Simulation summary

We ran r2SCAN meta-GGA on Al3Ir2NiTiZr2 [Amm2] and found that its bulk modulus K is 170 GPa.

We ran r2SCAN meta-GGA on BaZrWO6 [P-31c] and found that its bulk modulus K is 92 GPa.

When ZrY3O [Pm-3m] is calculated with r2SCAN meta-GGA, the bulk modulus K is 71 GPa.

When PbSe2 [I4/mcm] is calculated with r²SCAN+rVV10, the bulk modulus K is 54 GPa.

When Ti3Pt4Si4 [Immm] is calculated with r2SCAN meta-GGA, the bulk modulus K is 193 GPa.

When MgIn2Te4 [P-42m] is calculated with r²SCAN+rVV10, the bulk modulus K is 30 GPa.

We ran r2SCAN meta-GGA on SnCr4CuSe8 [F-43m] and found that its bulk modulus K is 69 GPa.

We ran r²SCAN+rVV10 on NbFeTe3 [P2_1/m] and found that its bulk modulus K is 28 GPa.